[PBE0] Mg5CdTe2O12 in #1: magnetic moment = 0.00 μ_B/atom
[hybrid DFT (HSE06)] Ta2Ir3ZnSb3 in #44: magnetic moment = 0.00 μ_B/atom
[DFT (r2SCAN)] NaBaFeH7 in #31: magnetic moment = 0.00 μ_B/atom
[DFT (r2SCAN)] Cu7Al2Sn in Amm2: magnetic moment = 0.00 μ_B/atom